When the surface reaction CNH2* → NH2* + C* on tetragonal MoSi2(110) with a mixed molybdenum/silicon termination is calculated with rev-vdW-DF2 (remark: this method missed its lab check), the activation barrier from the adsorbed reactant is 1.27 eV.

We ran one-shot HSE06 on r²SCAN+rVV10 orbitals and geometries on a freestanding (011)-oriented monoclinic HfO2 (P21/c) thin film with a thickness of 8 cation layers (added O coverage of 3 per 37 Å² on each face, bound as peroxide) (remark: not checked against measurements; the k-mesh can miss a band edge) and found that its electron affinity (from the bulk band edge, mean of both faces) is 3.46 eV.